First-principles data

ordered CdTe0.75S0.25 (P-43m, #215)
functional: DFT-PBEsol
highest zone-centre vibration of the computed cell: 240.6 cm⁻¹

zinc-blende CdSe
functional: DFT-PBEsol
highest zone-centre vibration of the computed cell: 183.5 cm⁻¹

InCo2TiN (P4/mmm, #123)
functional: SevenNet-l3i5 (machine-learned potential)
highest zone-centre vibration of the computed cell: 458.1 cm⁻¹
energy of mixing from Ti3InN and Co3InN in the Pm-3m structure: 58.03 meV/atom

LiSiTaO5 (C2/c, #15)
functional: SevenNet-l3i5 (machine-learned potential)
highest zone-centre vibration of the computed cell: 1008 cm⁻¹

ordered CdTe0.75Se0.25 (P-43m, #215)
functional: DFT-r2SCAN
highest zone-centre vibration of the computed cell: 161.4 cm⁻¹
energy of mixing from CdTe and CdSe in the F-43m structure: 10.86 meV/atom

GaBiO3 (R3c)
functional: DFT-PBE
highest zone-centre vibration of the computed cell: 623.3 cm⁻¹

ordered Sn0.75Ge0.25Se (Pm-3m, #221)
functional: rev-vdW-DF2
highest zone-centre vibration of the computed cell: 99.42 cm⁻¹

ordered TlGaTe0.5Se1.5 (Fmm2, #42)
functional: DFT-PBEsol
highest zone-centre vibration of the computed cell: 258.7 cm⁻¹
energy of mixing from TlGaTe2 and TlGaSe2 in the I4/mcm structure: 9.895 meV/atom